We ran r2SCAN on ordered Hf0.75Zr0.25N in P6_3/mmc, #194 and found that its crystal density is 12.08 g/cc, its formation energy ΔEcp relative to the most competing phases is 30 meV atom⁻¹, its cohesive energy is 7.41 eV/atom and its density of states at the Fermi level is 0.21 per eV per atom. We ran r2SCAN+rVV10 on the (100) As2 Ca3 Cs4 S2 surface in Cccm, #66 and found that its ionization potential (semilocal DFT) is 2.58 eV and its EA (semi-local DFT) is 0.21 eV. We ran r2SCAN on Cu2 O4 W1 in C2, #5 and found that its compression modulus is 66 GPa. When As48 La4 Rh3 Ru12 Sb1 in R-3, #148 is calculated with r2SCAN, the volume is 19 Å³/atom.